formula  space group  case  method  band gap of the r2SCAN starting point for G0W0 [eV]
MnFeH₄  #1  start: r²SCAN  DFT (r2SCAN)  0.73
CuAlF₆  #148  start: r²SCAN  DFT (r2SCAN)  2.00
Mn₂ScSbO₆  #1  start: r²SCAN  DFT (r2SCAN)  1.76
IrB₆O₁₂  #148  start: r²SCAN  DFT (r2SCAN)  1.00
MgNiO₂  #123  start: r²SCAN  DFT (r2SCAN)  2.49
Cu(BF4)F2  C2/m  start: r²SCAN  DFT (r2SCAN)  1.22